Formula; Symmetry; Theory; Equilibrium volume predicted by a machine-learned interatomic potential [Å³/atom]; ΔE_f (MLIP-only relaxation) [eV per atom]; Energy above hull after MLIP-only relaxation [meV per atom]
Bi2Pd2Pt7Te6; Cm; a learned potential, which relaxed it where DFT didn't; 22.14; -0.260; 40
Sr3LaAl8; P4mm; a learned potential, which relaxed it where DFT didn't; 25.37; -0.310; 54
SrMo2N3; R-3m; a learned potential, which relaxed it where DFT didn't; 11.31; -0.480; 208
LaOH; Pnma; the learned potential PET-MAD, at its own relaxed structure and not DFT's; 14.63; -2.420; 15
Pt3Bi8; R-3; a learned potential, which relaxed it where DFT didn't; 26.62; -0.104; 61
Lu2Ni2I; P-6m2; a learned potential, which relaxed it where DFT didn't; 22.05; -0.688; 100
NiTaS4; P21/m; a learned potential, which relaxed it where DFT didn't; 18.45; -0.716; 118
Ga2Ti4N3; R-3m; a learned potential, which relaxed it where DFT didn't; 11.97; -1.329; 39
TaMo4Si2Sb; I4/mcm; a learned potential, which relaxed it where DFT didn't; 15.72; -0.145; 210
aluminum molybdate; R32; a learned potential, which relaxed it where DFT didn't; 14.63; -2.348; 58
Zr6Au2O; P4/mmm; a learned potential, which relaxed it where DFT didn't; 18.82; -0.944; 25
Ti6CN6; R-3; a learned potential, which relaxed it where DFT didn't; 9.97; -1.500; 158
BaLaAl6; Amm2; a learned potential, which relaxed it where DFT didn't; 23.73; -0.365; 33
HfSeS; C2/m; a learned potential, which relaxed it where DFT didn't; 28.80; -1.606; 69
Hf4Mo3Al; I4/mcm; a learned potential, which relaxed it where DFT didn't; 19.28; 0.079; 284
BaLaAl4; P4mm; a learned potential, which relaxed it where DFT didn't; 26.25; -0.330; 95
AuZr3N2; Cmcm; a learned potential, which relaxed it where DFT didn't; 14.38; -1.466; 20
La2LuMg; Fm-3m; a learned potential, which relaxed it where DFT didn't; 31.73; 0.005; 73
SrAl2GeO6; P-1; a learned potential, which relaxed it where DFT didn't; 11.39; -3.062; 22
BaRu2Sb2; I4/mmm; the learned potential PET-MAD, at its own relaxed structure and not DFT's; 24.83; -0.532; 52
BaZn2O3; Cmc21; a learned potential, which relaxed it where DFT didn't; 14.83; -2.176; 13
Zr2Bi2N; P-3m1; a learned potential, which relaxed it where DFT didn't; 21.45; -0.921; 64